Calculated properties

| Crystal | System | Theory | Remark | Result |
|---|---|---|---|---|
| aniline adsorbed on hydroxylated bixbyite Y2O3(111), with 3.1 bridging OH per nm² | intact molecule, surface coverage 0.52 nm^-2 | HSE06-D3//r2SCAN+rVV10 | not checked against measurements; a bond of the surface opens | adsorption energy (negative if bound) -1.67 eV |
| gas-phase silylation reaction ScCl3 + SiH4 → Sc(SiH3)Cl2 + HCl | - | ωB97X-D3(BJ) | - | reaction entropy at 298 K and 1 bar 27.2 J/(mol K); zero-point contribution to the reaction enthalpy -5.9 kJ/mol |
| Co/Si-terminated CoSi(100) with adsorbed CH3NCH2CHN(CH2)CH3 | - | rev-vdW-DF2 | - | net Bader charge on the adsorbate -1.25 e; work function change on adsorption (one adsorbate per 1.17 nm²) -1.18 eV; highest harmonic wavenumber of the adsorbate 3027 cm-1 |
| α-Al2O3 (0001), clean surface | reaction Al* + iPrOH(g) → Al(OiPr)* + H* (on O) at a top Al atom (originally bonded to 3 O), A = 1.37 nm² per surface cell | rev-vdW-DF2//r2SCAN+rVV10 | not checked against measurements | reaction energy of the ligand's uptake -1.73 eV |
| F⁻-induced Si–N bond scission in SiF3-NHSiH3 (a cluster representing silicon nitride) in water | no further explicit waters, etchant at 1 mol/L, associative path | LC-ωPBE-D3(BJ)/SMD//B3LYP-D4 | this method missed its lab check; the change with temperature is unreliable; rough, as its top isn't a saddle; with so few waters the separated reactants lie too high, so the etchant seems too reactive; ωB97M-V's Si-N barriers are far below those from measured etch rates | log10 of the Eyring rate per bond in s⁻¹ (80 °C, 1 mol/L of etchant) -21.8 |
| Hf/Cu(100) (single adatom) | - | DFT (PBEsol) | the same calculation in r2SCAN+rVV10 missed its lab check on metal adatoms | adsorption energy from the free atom (negative if bound) -5.263 eV |
| dissociative (e,2e) reaction of gas-phase IrO2F2 leading to neutral IrO2F and the F⁺ ion | - | ωB97M-V//ωB97X-D3(BJ) | not checked against measurements; unsure, as CCSD(T) disagrees | thermochemical threshold energy at 0 K 19.55 eV |
| amorphous mixed oxide of indium, gallium and zinc in the atomic proportions 2:1:2 | Zn atom (bonded to 6 O; 3.99 Å from the defect) at interstitial H (charge -1; as H on metal; nearest metals In at 1.8 Å, Zn at 1.8 Å, In at 3.0 Å, Zn at 3.1 Å and Zn at 3.2 Å) | HSE06 on r2SCAN geometries | such values missed their lab check; a learned potential made the glass; usually not the lowest form at this charge | quadrupole coupling C_Q of ⁶⁷Zn -31.9 MHz |
| amorphous InGaZnO4 of low density (5.24 g/cm³) | O atom (bonded to 1 In, 1 Ga and 1 Zn; 3.31 Å from the defect) at an O vacancy (charge 0; the missing O was bonded to 1 In, 1 Ga and 2 Zn; nearest metals Ga at 1.5 Å, In at 1.9 Å, Zn at 2.4 Å, Zn at 2.5 Å and Zn at 3.6 Å) | r2SCAN meta-GGA | not checked against measurements; a learned potential made the glass; with the core hole its sign may differ | initial-state O 1s binding-energy shift (relative to its element's mean in the defect-free film) -0.35 eV; initial-state O 1s binding-energy shift (relative to the same atom without the defect) -0.21 eV |
| elementary step SiH2N(CH3)2* → SiHN(CH3)2* + H* on the Ru/Si-terminated (110) surface of RuSi in the CsCl structure type | - | harmonic transition-state theory on r2SCAN+rVV10//rev-vdW-DF2 | the same calculation in rev-vdW-DF2 missed its lab check on barriers | log10 of the forward rate constant in s⁻¹ (200 °C) 8.0; log10 of the forward rate constant in s⁻¹ (300 °C) 9.0; log10 of the forward rate constant in s⁻¹ (400 °C) 9.7; log10 of the backward rate constant in s⁻¹ (300 °C, per site at unit coverages) 10.2 |
| anatase TiO2 with 1 Ba for Ti and 2 F for O in 16 formula units | lowest arrangement found, stress-free, space group P-4m2, the ideal anatase cell's axes a ≤ b | DFT-LDA | the same calculation in PBEsol on the r2SCAN+rVV10 structure missed its lab check | optical permittivity along a 6.22; optical permittivity along b 6.22; optical permittivity along c 5.89 |
| O2* → 2 O* on Al/Rh-terminated RhAl(110) | - | rev-vdW-DF2 | not checked against measurements | reaction energy (each species adsorbed separately) -4.45 eV |
| H-terminated Si(100)-(2×1), one H per dimer atom, with 3.4 HCl per nm² adsorbed | A = 1.18 nm² per surface cell | r2SCAN+rVV10 | a rebuilt layer, which a real surface needn't reach; from a provisional projection | mean Cl-Si ICOHP (added Cl bonded to 1 Si) -7.18 eV; mean Cl-Si bond order ICOBI (added Cl bonded to 1 Si) 0.88 |
| reaction HfH3(SH)(g) → HfH2(SH)(g) + H(g) | - | B2GP-PLYP-D3(BJ)//ωB97X-D3(BJ) | not checked against measurements | bond dissociation energy at 0 K 3.28 eV |
| amorphous HfO2 bearing 6.7 OH groups per square nanometer | intact adsorbed Sn(NMe2)4, adsorption density 0.84 nm⁻² | r2SCAN on r2SCAN+rVV10 geometries | one small patch, and a learned potential made the glass; at best metastable, as a reacted form is lower; a bond of the surface opens | shift of the vacuum level by the adsorbate (relative to the adsorbate-free surface) -0.23 eV |
| SiMe3(NEt2) adsorbed on Mo(110), with half a layer of O in threefold hollows (2×1) | intact molecule, surface coverage 0.89 nm^-2 | r2SCAN+rVV10 | - | shortest bond from adsorbate H to surface Mo 2.33 Å; largest change in C-H bond length on adsorption 0.052 Å; largest change in C-N bond length on adsorption -0.028 Å; largest change in Si-N bond length on adsorption 0.022 Å |
| Ag⁺ production from gas-phase AgI⁺ by loss of atomic iodine | - | ωB97M-V//ωB97X-D3(BJ) | not checked against measurements; includes a large, rough spin-orbit shift | dissociation energy at 0 K 1.23 eV |
| β-Si3N4(0001) with surface densities of 6.0 nm⁻² for NH2 and 6.0 nm⁻² for NH | band of the symmetric Hf-O stretch of O bonded to C and Hf (one mode per cell) at the reacting site after the step N-H* + Hf(OMe)4 → N-Hf(OMe)3* + MeOH, A_cell = 1.5 nm² | rev-vdW-DF2 | the product may have lower forms | mean length of the stretching bonds 2.020 Å |
| isolated C⁰–Cl⁰ atom pair | lowest-energy state found, with respect to the isolated atoms | scalar-relativistic MP2 | not checked against measurements | interaction energy (0.1 Å apart) 7737.1 eV; interaction energy (0.125 Å apart) 5444.9 eV; interaction energy (0.15 Å apart) 4037.8 eV; interaction energy (0.2 Å apart) 2449.6 eV; interaction energy (0.25 Å apart) 1585.8 eV; interaction energy (0.3 Å apart) 1062.5 eV |
| second transition state in the aqueous cleavage of the Si-H bond of SiF3-H by OH⁻ | 3 further explicit waters, etchant at 1 mol/L, associative path; at this point: Si-O forms, Si-H breaks and 3 H transfers | ωB97M-V/SMD//B3LYP-D4 | - | Si-H Wiberg bond order (bond to the leaving group) 0.45; intrinsic atomic orbital charge on the central Si 1.82 e; intrinsic atomic orbital charge on the leaving H -0.30 e; Si-O Wiberg bond order (forming bond) 0.54 |
| an intermediate of the gas-phase ligand exchange TiCl4 + Al(C2H5)3 → Ti(C2H5)Cl3 + Al(C2H5)2Cl | singlet, with both the old and the new bonds | PBE0-D3(BJ)//ωB97X-D3(BJ) | not checked against measurements | enthalpy at 298 K relative to the separated reactants -56.2 kJ/mol |
| N_O defect in a-In-Ga-Zn-O with a cation ratio of In:Ga:Zn = 4:2:3 | O site originally coordinated by Zn (1.94 Å) and three In (2.12, 2.24, 2.28 Å), E_F at the CBM, referenced to ½N2 and ½O2 | HSE06 (relaxed in HSE06) | a learned potential made the glass; not checked against measurements, and a related check on crystals missed; one site in one model | formation energy (charge +1) 5.45 eV; formation energy (charge 0) 4.81 eV; formation energy (charge -1) 3.81 eV |
| clean TiN (100) facet | full inhibitor layer of methanesulfonic acid (bound by MeSO3H → CH3SO3* + ½ H2), 5.6 molecules per nm² in a 1.78 nm² surface cell | r2SCAN+rVV10 | - | work function 4.00 eV |
| gas-phase reaction TaCl4(NEt2) → TaCl3(NEt2) + Cl | - | a collision-limit estimate on ωB97M-V//PBE0-D3(BJ) | not checked against measurements | log10 of an upper bound on the high-pressure rate constant in s⁻¹ (200 °C) -22.1; log10 of an upper bound on the high-pressure rate constant in s⁻¹ (300 °C) -15.2; log10 of an upper bound on the high-pressure rate constant in s⁻¹ (400 °C) -10.4 |